Simulation summary

clean (111) surface of copper, reaction RuO4 → RuO3* + O* at a full inhibitor layer of 2,2,6,6-tetramethyl-3,5-heptanedione (enol) (bound by Hthd → C11H19O2* + ½ H2; 1.3 per nm²), 1.48 nm² periodic slab, gas held at 10 Pa by transition-state theory on optB88-vdW//r2SCAN+rVV10 (remark: not checked against measurements; from a constrained structure, not a true saddle; the inhibitors move aside, over an unknown barrier; the product can fall back, so it assumes a further step that takes 1 s; with estimated vibrations) -> log10 of the net rate per site in s⁻¹ at 150 °C, for this reaction in the absence of competing ones -7.0, log10 of the net rate per site in s⁻¹ at 250 °C, for this reaction in the absence of competing ones -5.5, log10 of the net rate per site in s⁻¹ at 350 °C, for this reaction in the absence of competing ones -4.5
methylated a-SiO₂ (SiOCH model) with 2.8 Si-CH₃ and 1.4 OH per nm², reaction O-H* + Si2Cl6 → O-Si(SiCl3)Cl2* + HCl at a full inhibitor layer of (dimethylamino)trimethylsilane (bound by SiMe3(NMe2) + H* → SiC3H9* + C2H7N; 0.7 per nm²), 1.45 nm² periodic slab, gas held at 10 Pa by transition-state theory on r2SCAN+rVV10 (remark: not checked against measurements; one patch of a glass that a learned potential made; the slab may have a lower form; with estimated vibrations) -> log10 of the net rate per site in s⁻¹ at 250 °C, for this reaction in the absence of competing ones -10.4, log10 of the net rate per site in s⁻¹ at 400 °C, for this reaction in the absence of competing ones -8.4, log10 of the net rate per site in s⁻¹ at 550 °C, for this reaction in the absence of competing ones -7.2
clean (110) surface of molybdenum, reaction [C4H7O]* + Ru(EtCp)2 → EtCp* + [C4H7O]Ru(EtCp)* (Ru(EtCp)2 = bis(ethylcyclopentadienyl)ruthenium) at a full inhibitor layer of butanal (bound by butanal → C4H7O* + ½ H2; 5.9 per nm²), 1.54 nm² periodic slab, gas held at 10 Pa by transition-state theory on r2SCAN+rVV10 (remark: not checked against measurements; from a constrained structure, not a true saddle; the final products' energy is unknown; with estimated vibrations) -> log10 of the net rate per site in s⁻¹ at 150 °C, for this reaction in the absence of competing ones -94.1, log10 of the net rate per site in s⁻¹ at 250 °C, for this reaction in the absence of competing ones -76.4, log10 of the net rate per site in s⁻¹ at 350 °C, for this reaction in the absence of competing ones -64.4
a-HfO₂ slab with 6.7 surface OH per nm², reaction HfCl4 → HfCl3* + Cl* at a full inhibitor layer of butylphosphonic acid (bound by BuPO3H2 + OH* → PC4H10O3* + H2O; 3.3 per nm²), 1.19 nm² periodic slab, gas held at 10 Pa by transition-state theory on rev-vdW-DF2//r2SCAN+rVV10 (remark: not checked against measurements; a lower path may exist; from a constrained structure, not a true saddle; one patch of a glass that a learned potential made; the product can fall back, so it assumes a further step that takes 1 s; the top may be a constrained point on the way into the layer; with estimated vibrations) -> log10 of the net rate per site in s⁻¹ at 150 °C, for this reaction in the absence of competing ones -3.2, log10 of the net rate per site in s⁻¹ at 250 °C, for this reaction in the absence of competing ones -5.1, log10 of the net rate per site in s⁻¹ at 350 °C, for this reaction in the absence of competing ones -6.5